First-principles data

CaLaGa4 (space group Imm2) was studied in PET-OMat-S (machine-learned potential) (remark: doubtful: it relaxed to a cell whose proportions differ from the given one's by over 8%; without LO-TO splitting), where its highest zone-center phonon frequency equals 192 cm⁻¹.
Within rev-vdW-DF2, Sn2PtS6 (space group C2/m) (remark: without LO-TO splitting) is found to have a highest zone-center phonon frequency of 333 cm⁻¹.
L12 Pd3Sn (biaxially strained by +3.6% in the (001) plane) was studied in PBEsol (remark: without LO-TO splitting), where its highest zone-center phonon frequency equals 204 cm⁻¹.
Within r2SCAN, Cu2InAlTe2Se2 (space group P1) (remark: without LO-TO splitting) is found to have a highest zone-center phonon frequency of 334 cm⁻¹.
Zr2Ti3WC6 (space group P4/mmm) was studied in PBEsol (remark: without LO-TO splitting), where its highest zone-center phonon frequency equals 695 cm⁻¹.
Within PBEsol, Nb2Ti3Ir (space group R-3m) (in the Zr2Ti3Ir lattice) (remark: without LO-TO splitting) is found to have a highest zone-center phonon frequency of 370 cm⁻¹.
Within PET-OMAD-S (machine-learned potential), SnPbGe3Si3 (space group Pm) (biaxially strained by -1% in the (001) plane) (remark: without LO-TO splitting) is found to have a highest zone-center phonon frequency of 385 cm⁻¹.
CsRbCaBrI3 (space group Imm2) was studied in HSE06 (remark: without LO-TO splitting), where its highest zone-center phonon frequency equals 203 cm⁻¹.
Within r2SCAN, ZnIn2SnSb4 (space group I-42m) (remark: without LO-TO splitting) is found to have a highest zone-center phonon frequency of 187 cm⁻¹.
Within r2SCAN, MgZr2Rh (space group P4mm) (under 6 GPa pressure) (remark: without LO-TO splitting) is found to have a highest zone-center phonon frequency of 311 cm⁻¹.
silver tetraiodocadmate (space group P-42m) was studied in GFN1-xTB (tight binding) (remark: without LO-TO splitting), where its highest zone-center phonon frequency equals 153 cm⁻¹.
Within PET-OMat-S (machine-learned potential), Be3Hg2ZnS6 (space group P3m1) (remark: without LO-TO splitting) is found to have a highest zone-center phonon frequency of 620 cm⁻¹.
VIrCo (space group P63/mmc) (-1.5% biaxial strain in the (0001) plane) was studied in HSE06 (remark: without LO-TO splitting), where its highest zone-center phonon frequency equals 313 cm⁻¹.
Within Stillinger-Weber (force field), CdHg3Te4 (space group Amm2) (+3.6% shear strain between [001] and [100]) (remark: without LO-TO splitting) is found to have a highest zone-center phonon frequency of 192 cm⁻¹.
Within PBEsol, LiIn5 (space group P4/mmm) (remark: without LO-TO splitting) is found to have a highest zone-center phonon frequency of 270 cm⁻¹.
titanium(II) telluride (space group I41md) was studied in MACE-MPA-0 (machine-learned potential) (remark: without LO-TO splitting), where its highest zone-center phonon frequency equals 197 cm⁻¹.
ordered Ge0.625Si0.375 (space group Pm) (biaxially strained by +2.4% in the (001) plane) was studied in Tersoff (force field) (remark: without LO-TO splitting), where its highest zone-center phonon frequency equals 431 cm⁻¹.
Within r2SCAN, RbCdIrBr4Cl2 (space group C2) ((100) biaxial strain, ε∥ = +3.6%, ε⊥ = 0) (remark: without LO-TO splitting) is found to have a highest zone-center phonon frequency of 303 cm⁻¹.
Within PET-OMAD-S (machine-learned potential), Mg3S2Se (space group Immm) (remark: without LO-TO splitting) is found to have a highest zone-center phonon frequency of 277 cm⁻¹.
Ti6Ga2C (space group P-62m) was studied in MACE-MPA-0 (machine-learned potential) (remark: without LO-TO splitting), where its highest zone-center phonon frequency equals 240 cm⁻¹.
CoPtSi (space group F-43m) (in the IrPtSi lattice) was studied in LDA (remark: without LO-TO splitting), where its highest zone-center phonon frequency equals 325 cm⁻¹.
Within PBEsol, CsKRb2Mg4P4 (space group I4mm) (biaxially strained by +2% in the (100) plane) (remark: without LO-TO splitting) is found to have a highest zone-center phonon frequency of 330 cm⁻¹.
Within HSE06, Ta8Si3Ge (space group P422) (remark: without LO-TO splitting) is found to have a highest zone-center phonon frequency of 437 cm⁻¹.
Lu2RhNi (space group P4/mmm) was studied in HSE06 (remark: without LO-TO splitting), where its highest zone-center phonon frequency equals 156 cm⁻¹.
Within HSE06, CuZnAs (space group P63mc) (remark: without LO-TO splitting) is found to have a highest zone-center phonon frequency of 231 cm⁻¹.
Within PBEsol, NiSnO3 (space group R-3) (-2.25% uniaxial strain along [11-20]) (remark: without LO-TO splitting) is found to have a highest zone-center phonon frequency of 596 cm⁻¹.
TaMo5 (space group Cmmm) (at 5 GPa) was studied in PET-OMat-S (machine-learned potential) (remark: without LO-TO splitting), where its highest zone-center phonon frequency equals 265 cm⁻¹.
scandium sesquiselenide (space group Pnma) was studied in HSE06 (remark: without LO-TO splitting), where its highest zone-center phonon frequency equals 283 cm⁻¹.
CsAgSeF6 (space group P312) (in the CsKSeF6 lattice) was studied in PBEsol (remark: without LO-TO splitting), where its highest zone-center phonon frequency equals 495 cm⁻¹.
YCoZnAl2 (space group I4mm) was studied in HSE12s (remark: without LO-TO splitting), where its highest zone-center phonon frequency equals 346 cm⁻¹.
Ba2GaSbO6 (space group Fm-3m) was studied in r2SCAN+D3(BJ) (remark: without LO-TO splitting), where its highest zone-center phonon frequency equals 732 cm⁻¹.
Within HSE06, K2NiF4-type Ba2ZrO4 (biaxially strained by -4.5% in the (001) plane) (remark: without LO-TO splitting) is found to have a highest zone-center phonon frequency of 672 cm⁻¹.